Computed values

We ran DFT (r2SCAN) on the 193Ir Mössbauer spectrum of Mg2IrZn (Cmcm) and found that its iridium quadrupole splitting Δ is -1.58 mm/s, its EFG tensor eigenvalue V_zz for Ir is -9.55 ×10²¹ V/m² and its EFG asymmetry (Ir) is 0.68.

We ran DFT (r2SCAN) on the 193Ir Mössbauer spectrum of Y3IrPtAgIn3 (P-6) and found that its iridium quadrupole splitting Δ is 6.42 mm/s, its EFG tensor eigenvalue V_zz for Ir is 41.6 ×10²¹ V/m² and its EFG asymmetry (Ir) is 0.00.